Simulation summary

* SiOCH model surface of methylated a-SiO2 (2.8 Si-CH3/nm², 1.4 OH/nm²), dicarbonyl(cyclopentadienyl)cobalt adsorbed, in-plane cell area 1.45 nm², pressure of the gas 10 Pa: transition-state theory on HSE06-D3(BJ)//r2SCAN+rVV10 (remark: not checked against measurements; one patch of a glass that a learned potential made; the slab may have a lower form) log10 of the equilibrium fractional coverage of the molecular (non-dissociated) precursor state at 250 °C, ignoring its reactions -6.6
* pristine Ru(0001), (2,4-dimethylpentadienyl)(ethylcyclopentadienyl)ruthenium adsorbed on a full inhibitor layer of 3-hexyne (bound by hexyne → C6H9* + ½ H2; 3.2 per nm²), less one molecule per cell,, in-plane cell area 1.57 nm², pressure of the gas 10 Pa: transition-state theory on rev-vdW-DF2//r2SCAN+rVV10 (remark: not checked against measurements; with estimated vibrations) log10 of the equilibrium fractional coverage of the molecular (non-dissociated) precursor state at 250 °C, ignoring its reactions -10.7